Computed values

amorphous HfO2 with 6.7 OH per nm², reaction Hf(NMe2)4 → HfC8H24N4(H)* (in which the surface's O-H bond parts, with what it took from the surface in brackets; Hf(NMe2)4 = tetrakis(dimethylamido)hafnium) at a full inhibitor layer of CF3C2H4SH (bound by CF3C2H4SH + OH* → C3H4SF3* + H2O; 3.3 per nm²), 1.19 nm² cell, gas at 10 Pa by transition-state theory on optB88-vdW//r2SCAN+rVV10 (remark: not checked against measurements; from a constrained structure, not a true saddle; one patch of a glass that a learned potential made; the product can fall back, so it assumes a further step that takes 1 s; with estimated vibrations) → log10 of the net rate per site in s⁻¹ at 150 °C, ignoring competing reactions -2.6, log10 of the net rate per site in s⁻¹ at 250 °C, ignoring competing reactions -6.1, log10 of the net rate per site in s⁻¹ at 350 °C, ignoring competing reactions -8.4
hydroxylated α-cristobalite SiO$_{2}$(101) (4.9 single silanols/nm²), reaction O-H* + Ru(EtCp)2 → O-Ru(EtCp)* + EtCpH (Ru(EtCp)2 = bis(ethylcyclopentadienyl)ruthenium) at a full inhibitor layer of (dimethylamino)trimethylsilane (bound by SiMe3(NMe2) + H* → SiC3H9* + C2H7N; 2.5 per nm²), less one molecule per cell,, 1.63 nm² periodic slab, gas held at 10 Pa by transition-state theory on r2SCAN+rVV10 (remark: not checked against measurements; the separated products may be too high; with estimated vibrations) → log10(A$_{des}$ / s⁻¹) for the gaseous product at 250 °C 20.5, log10 of the rate coefficient for desorption of the gaseous product in s⁻¹ at 250 °C 9.4
TiN (100), bare, reaction [C6H6N]* + Mo(MeCp)(CO)2(NO) → [C6H6N]Mo(MeCp)(CO)(NO)* + CO (Mo(MeCp)(CO)2(NO) = dicarbonyl(methylcyclopentadienyl)(nitrosyl)molybdenum) at a full inhibitor layer of aniline (bound by aniline → C6H6N* + ½ H2; 4.5 per nm²), 1.78 nm² supercell by r2SCAN+rVV10 (remark: not checked against measurements; from a constrained structure, not a true saddle; its electronic state is in doubt) → surface reaction barrier starting from the adsorbed state 4.20 eV
Si$_{0.5}$Ge$_{0.5}$(100) with OH on the Si end and H on the Ge end of each dimer, placed on alternate sides of the row, reaction O-[C3H9Si]* + HfCl4 → O-HfCl3* + [C3H9Si]Cl at a full inhibitor layer of (dimethylamino)trimethylsilane (bound by SiMe3(NMe2) + H* → SiC3H9* + C2H7N; 3.3 per nm²), 1.22 nm² supercell by HSE06-D3(BJ)//r2SCAN+rVV10 (remark: not checked against measurements; one random arrangement of the alloy) → ΔE$_{rxn}$ (separated reactants → adsorbed products) 1.67 eV, energy of the separated products relative to the separated reactants 0.00 eV
bare Cu(111), reaction Ru(EtCp)2 → Ru(EtCp)* + EtCp* (Ru(EtCp)2 = bis(ethylcyclopentadienyl)ruthenium) at a full inhibitor layer of butanoic acid (bound by nPrCOOH → C4H7O2* + ½ H2; 6.1 per nm²), less one molecule per cell,, 1.48 nm² cell by r2SCAN+rVV10 (remark: not checked against measurements; a surface atom is drawn up, over an unknown barrier; from a constrained structure, not a true saddle; the inhibitors move aside, over an unknown barrier) → apparent activation energy relative to the separated reactants 4.08 eV, surface reaction barrier starting from the adsorbed state 4.71 eV
clean Ru(0001), reaction Ru(EtCp)2 → C14H17Ru* + H* (by C-H scission; Ru(EtCp)2 = bis(ethylcyclopentadienyl)ruthenium) at a full inhibitor layer of octylphosphonic acid (bound by OctPO3H2 → PC8H18O3* + ½ H2; 5.7 per nm²), less one molecule per cell,, 1.57 nm² supercell by rev-vdW-DF2//r2SCAN+rVV10 (remark: not checked against measurements; from a constrained structure, not a true saddle; the reference layer relaxed to a lower form) → apparent activation energy relative to the separated reactants 3.32 eV, surface reaction barrier starting from the adsorbed state 3.93 eV, ΔE‡ shift of the TS level by the inhibitor (inhibited − uninhibited, best site on each) 5.16 eV
a-MoO$_{3}$ with 4.1 OH/nm² (Mo native oxide model), tricarbonyl(trimethylenemethane)ruthenium adsorbed on a full inhibitor layer of pyridine (bound by pyridine → C5H4N* + H*; 2.0 per nm²), 1.46 nm² supercell by optB88-vdW//r2SCAN+rVV10 (remark: not checked against measurements; a structure isn't fully relaxed; one patch of a glass that a learned potential made) → adsorption energy of the intact molecule, negative when bound -1.04 eV
clean W(110), reaction C8H20NSi* → CH2* + C7H18NSi* at a full inhibitor layer of butyl(dimethylamino)dimethylsilane (bound by SiMe2(nBu)(NMe2) → SiC8H20N* + ½ H2; 2.0 per nm²), 1.48 nm² supercell by transition-state theory on rev-vdW-DF2//r2SCAN+rVV10 (remark: r2SCAN+rVV10 missed its lab check on layers' densities and losses; faster ways of decomposing weren't searched; the product can fall back, so it assumes a further step that takes 1 s; the products may lie far above their lowest places; with estimated vibrations) → log10 of the net rate per site in s⁻¹ at 150 °C, ignoring competing reactions 9.7, log10 of the net rate per site in s⁻¹ at 250 °C, ignoring competing reactions 7.7, log10 of the net rate per site in s⁻¹ at 350 °C, ignoring competing reactions 6.3, log10 of the net rate per site in s⁻¹ at 450 °C, ignoring competing reactions 5.4